First-principles data

[DFT (PBEsol)] Cu (Fm-3m), atomic S adsorbate on the (100)-oriented surface, unreconstructed vicinal (9 -1 1) surface, steps along [011], terrace width 11.4 Å, one S per 7.6 Å of step length, S at a step site, bound to 2 step-edge and 1 step-foot Cu atoms (remark: not checked against measurements; on a coarse k-mesh; may be a saddle): energy above its best site at the step = 0.55 eV